We ran DFT-PBEsol on wurtzite GaAs (P6_3mc, hexagonal) and found that its GH is 42.73 GPa, its E_VRH is 106.5 GPa, its C11 is 133.0 GPa, its C12 is 45.30 GPa and its C13 is 29.12 GPa. In experiments on GaAs (F-43m), the Young's modulus is 117 GPa. In experiments on GaAs (phase not stated), the shear modulus is 46.6 GPa (isotropic average).